First-principles data

Calculations on the (10-10) surface of NiAuSn2 (P-3m1) (10.9 Å film) with r²SCAN (remark: doubtful: it includes the strain energy of another functional's geometry) yield a surface formation energy of 0.90 J/m^2. With r²SCAN, we obtain for the (11-20) surface of ferroelectric LiNbO3 (R3c) (5.2 Å film) an IP of 7.08 eV. With MACE-MPA-0 (machine-learned potential), we obtain for Y₂CdZrO₆ (yttrium cadmium zirconium oxide) (P2₁/c) a softest optical mode frequency at q = 0 (negative if unstable) of 42.07 1/cm. With DFT-LDA, we obtain for the (1 0 0) BaBiO₂Cl surface (Cmcm) (d_slab = 8.7 Å) an electron affinity (EA) of 3.26 eV. Calculations on YTaS6 (Pm) with r²SCAN (remark: doubtful: it includes the strain energy of another functional's geometry) yield a formation energy from the elements of -1.16 eV/atom. With PBE+D3, we obtain for a neutral missing nitrogen atom (site 1 of 4) in ordered MgSn₀.₅Si₀.₅N₂ (Pc) (32-atom supercell, referenced to the pure elements) (remark: doubtful: it includes the strain energy of another functional's geometry) a formation energy of 5.04 eV. Calculations on a neutral Ge-on-Si antisite in Si4GeC3 (P-43m) (32-atom cell, from the pure elements) with SCAN (remark: doubtful: it includes the strain energy of another functional's geometry) yield a formation energy of 0.79 eV. Calculations on the (1 1 0) intermetallic RuRhCo₂ surface (P4/mmm) (d_slab = 7.4 Å) with GGA-PBE yield a vacuum work function of 4.83 eV.